Calculated properties

PBEsol run on interstitial F at the coincidence interface of Si-terminated NiSi2(111) with Ti-terminated TiN(111), 0.88 nm² of interface per solute atom, surface cell ratio 7:12, relative rotation 10.9°, residual TiN strain -2.8% / -2.8% (remark: not checked against measurements; an idealized interface, with no sites tried inside the TiN) finished: segregation energy from an interstitial site in bulk NiSi2 (negative if bound) (most stable site) = -2.08 eV
r²SCAN run on hydrogen incorporated interstitially at the coincidence phase boundary between (111)-oriented NiSi2 and (111)-oriented cubic (3C) SiC with each terminated by Si, 1.13 nm² of interface per solute atom, surface cell ratio 9:13, relative rotation 13.9°, residual SiC strain 2.9% / 2.9% (remark: not checked against measurements; an idealized interface, with no sites tried inside the SiC) finished: segregation energy from an interstitial site in bulk NiSi2 (negative if bound) (most stable site) = -1.35 eV
PBEsol run on interstitial H at the Σ3 (111)[1-10] symmetric tilt grain boundary in fluorite NiSi2, one solute atom per 0.88 nm² (remark: not checked against measurements) finished: segregation energy from an interstitial site in bulk NiSi2 (negative if bound) (most stable site) = -1.36 eV